DFT results

Crystal  Space group  Case  Functional  Result
CsSnF₂Br  Cm  -0.75% [010] uniaxial strain  DFT (PBEsol)  energy relative to the unstrained cell 0.108 meV/atom; uniaxial stress, positive in tension -0.171 GPa
MgBeZn₂Te₄  R3m  (10-10) plane strained biaxially by -1.6%  r2SCAN meta-GGA  lowest optical phonon at the zone centre (negative if imaginary) 32.64 cm⁻¹
KSnGaF6  P312  -  r2SCAN meta-GGA  formation energy -2.70 eV per atom
CuAuSn  I4/mmm  -  r2SCAN meta-GGA  lowest optical phonon at the zone centre (negative if imaginary) 33.40 cm⁻¹